Calculations on gallium-doped Al0.83Sc0.17N, rocksalt phase, doping level 8.33% of cation sites (zero pressure, one Al36Sc8Ga4N48 SQS) with HSE06 on r²SCAN+rVV10 geometries (remark: the same calculation in r2SCAN+rVV10 missed its lab check) yield an energy relative to the wurtzite phase of 259.6 meV per formula unit.
Calculations on layered hexagonal Al0.67Sc0.33N alloyed with Mg and Ti (8.33% and 8.33% of the cation sublattice, respectively), flat layers imposed (zero pressure, one Al24Sc16Ti4Mg4N48 SQS) with r2SCAN (remark: not checked against measurements) yield an energy relative to the wurtzite phase of 27.9 meV per formula unit.
Calculations on rock salt AlN with Ca on 16.7% of the cation sites and V on 8.33% of the cation sites (stress-free, one quasi-random Al36Ca8V4N48 cell) with r²SCAN+rVV10 (remark: this method missed its lab check) yield an energy relative to the wurtzite phase of 283.0 meV per formula unit.
With r2SCAN, we obtain for layered hexagonal GaN alloyed with Zn and Ti (8.33% and 8.33% of the cation sublattice, respectively), flat layers imposed (zero pressure, one Ga40Zn4Ti4N48 SQS) (remark: not checked against measurements) an energy relative to the wurtzite phase of 380.8 meV per formula unit.
With HSE06 on r²SCAN+rVV10 geometries, we obtain for zinc and tungsten co-doped zinc blende AlN, 25 at.% Zn and 8.33 at.% W on the cation sublattice (zero pressure, one Al32Zn12W4N48 SQS) (remark: not checked against measurements) an energy relative to the wurtzite phase of -28.4 meV per formula unit.
Calculations on rock salt GaN with Y on 25% of the cation sites (stress-free, one quasi-random Ga36Y12N48 cell) with PBEsol (remark: the same calculation in r2SCAN+rVV10 missed its lab check) yield an energy relative to the wurtzite phase of 482.7 meV per formula unit.
With LDA, we obtain for sodium and scandium co-doped ZnO, rocksalt phase, at 4.17% and 4.17% of the cation sites, respectively (zero pressure, one Zn44Na2Sc2O48 SQS) (remark: the same calculation in r2SCAN+rVV10 missed its lab check) an energy relative to the wurtzite phase of 150.4 meV per formula unit.
Calculations on magnesium and hafnium co-doped zinc blende AlN, 12.5 at.% Mg and 12.5 at.% Hf on the cation sublattice (zero pressure, one Al36Mg6Hf6N48 SQS) with r²SCAN+rVV10 (remark: not checked against measurements) yield an energy relative to the wurtzite phase of 52.2 meV per formula unit.
With LDA, we obtain for B-doped layered hexagonal Al0.75Sc0.25N (2.08% of cation sites, layers held flat) (zero pressure, one Al35Sc12BN48 SQS) (remark: not checked against measurements) an energy relative to the wurtzite phase of 76.7 meV per formula unit.
Calculations on zinc blende Al0.75Sc0.25N with Be on 12.5% of the cation sites and compensating vacancies on 4.17% of the N sites (stress-free, one quasi-random Al30Sc12Be6N46 cell) with LDA (remark: not checked against measurements) yield an energy relative to the wurtzite phase of 80.6 meV per formula unit.
With LDA, we obtain for zinc blende AlN with Si on 12.5% of the cation sites and compensating vacancies on 4.17% of the cation sites (stress-free, one quasi-random Al40Si6N48 cell) (remark: not checked against measurements) an energy relative to the wurtzite phase of 47.8 meV per formula unit.
With HSE06 on r²SCAN+rVV10 geometries, we obtain for rock salt AlN with Zn on 4.17% of the cation sites and Zr on 4.17% of the cation sites (stress-free, one quasi-random Al44Zn2Zr2N48 cell) (remark: the same calculation in r2SCAN+rVV10 missed its lab check) an energy relative to the wurtzite phase of 305.3 meV per formula unit.
Calculations on rock salt Al0.67Sc0.33N with Si on 6.25% of the cation sites and compensating vacancies on 2.08% of the cation sites (stress-free, one quasi-random Al28Sc16Si3N48 cell) with r2SCAN (remark: the same calculation in r2SCAN+rVV10 missed its lab check) yield an energy relative to the wurtzite phase of 177.5 meV per formula unit.
Calculations on lutetium-doped AlN, rocksalt phase, doping level 41.7% of cation sites (zero pressure, one Al28Lu20N48 SQS) with r²SCAN+rVV10 (remark: this method missed its lab check) yield an energy relative to the wurtzite phase of 193.5 meV per formula unit.
Calculations on B3-type Al0.67Sc0.33N with Gd at 4.17% cation-site occupancy (zero pressure, one Al30Sc16Gd2N48 SQS) with LDA (remark: not checked against measurements) yield an energy relative to the wurtzite phase of 122.5 meV per formula unit.
Calculations on B-doped layered hexagonal Al0.67Sc0.33N (4.17% of cation sites, layers held flat) (zero pressure, one Al30Sc16B2N48 SQS) with LDA (remark: not checked against measurements) yield an energy relative to the wurtzite phase of 73.7 meV per formula unit.
With LDA, we obtain for layered hexagonal (held flat) ZnO with Ca on 4.17% of the cation sites (stress-free, one quasi-random Zn46Ca2O48 cell) (remark: not checked against measurements) an energy relative to the wurtzite phase of 114.9 meV per formula unit.
With r²SCAN+rVV10, we obtain for rock salt Zn0.67Mg0.33O with uncompensated vacancies on 2.08% of the O sites (zero pressure, one Zn32Mg16O47 SQS) (remark: this method missed its lab check) an energy relative to the wurtzite phase of 30.1 meV per formula unit.
With r2SCAN, we obtain for zinc blende ZnO with Ti on 2.08% of the cation sites and compensating vacancies on 2.08% of the cation sites (stress-free, one quasi-random Zn46TiO48 cell) (remark: not checked against measurements) an energy relative to the wurtzite phase of 20.0 meV per formula unit.
With PBEsol, we obtain for boron-doped Ga0.75Sc0.25N, rocksalt phase, doping level 2.08% of cation sites (zero pressure, one Ga35Sc12BN48 SQS) (remark: the same calculation in r2SCAN+rVV10 missed its lab check) an energy relative to the wurtzite phase of 439.9 meV per formula unit.
With r2SCAN, we obtain for aluminum-doped Ga0.75Sc0.25N, rocksalt phase, doping level 50% of cation sites (zero pressure, one Al24Sc12Ga12N48 SQS) (remark: the same calculation in r2SCAN+rVV10 missed its lab check) an energy relative to the wurtzite phase of 328.1 meV per formula unit.
With LDA, we obtain for yttrium-doped Ga0.75Sc0.25N, rocksalt phase, doping level 12.5% of cation sites (zero pressure, one Ga30Sc12Y6N48 SQS) (remark: the same calculation in r2SCAN+rVV10 missed its lab check) an energy relative to the wurtzite phase of 316.5 meV per formula unit.
With LDA, we obtain for zincblende Al0.67Sc0.33N with 6.25% Ti and 2.08% charge-compensating vacancies on the cation sublattice (zero pressure, one Al28Sc16Ti3N48 SQS) (remark: not checked against measurements) an energy relative to the wurtzite phase of 133.1 meV per formula unit.
With HSE06 on r²SCAN+rVV10 geometries, we obtain for lutetium-doped AlN, rocksalt phase, doping level 50% of cation sites (zero pressure, one Al24Lu24N48 SQS) (remark: the same calculation in r2SCAN+rVV10 missed its lab check) an energy relative to the wurtzite phase of 182.6 meV per formula unit.
With LDA, we obtain for B3-type Al0.83Sc0.17N with Gd at 12.5% cation-site occupancy (zero pressure, one Al34Sc8Gd6N48 SQS) (remark: not checked against measurements) an energy relative to the wurtzite phase of 91.4 meV per formula unit.
With r²SCAN+rVV10, we obtain for rocksalt AlN co-doped with 4.17% Ti on the cation sublattice and 4.17% C on the anion sublattice (zero pressure, one Al46Ti2C2N46 SQS) (remark: this method missed its lab check) an energy relative to the wurtzite phase of 281.6 meV per formula unit.
With PBEsol, we obtain for zinc blende AlN (no applied stress or strain) (remark: not checked against measurements) an energy relative to the wurtzite phase of 44.5 meV per formula unit.
Calculations on B3-type AlN with Y at 25% cation-site occupancy (zero pressure, one Al36Y12N48 SQS) with r²SCAN+rVV10 (remark: not checked against measurements) yield an energy relative to the wurtzite phase of 117.6 meV per formula unit.
Calculations on In-doped layered hexagonal Ga0.75Sc0.25N (4.17% of cation sites, layers held flat) (zero pressure, one Ga34Sc12In2N48 SQS) with PBEsol (remark: not checked against measurements) yield an energy relative to the wurtzite phase of 246.8 meV per formula unit.
Calculations on Gd-doped layered hexagonal Al0.75Sc0.25N (2.08% of cation sites, layers held flat) (zero pressure, one Al35Sc12GdN48 SQS) with LDA (remark: not checked against measurements) yield an energy relative to the wurtzite phase of 77.6 meV per formula unit.
With r²SCAN+rVV10, we obtain for rock salt Al0.67Sc0.33N with Ca on 4.17% of the cation sites and Si on 4.17% of the cation sites (stress-free, one quasi-random Al28Sc16Si2Ca2N48 cell) (remark: this method missed its lab check) an energy relative to the wurtzite phase of 137.2 meV per formula unit.
With LDA, we obtain for gadolinium-doped Al0.67Sc0.33N, rocksalt phase, doping level 8.33% of cation sites (zero pressure, one Al28Sc16Gd4N48 SQS) (remark: the same calculation in r2SCAN+rVV10 missed its lab check) an energy relative to the wurtzite phase of 68.1 meV per formula unit.